DFT results

Compound, Space group, Method, Remark, Static dielectric constant
Au2KCs3As2, Pm, DFT-PBEsol, doubtful, 13.9
ZnInGaS4, I-4, r2SCAN+D4, -, 9.0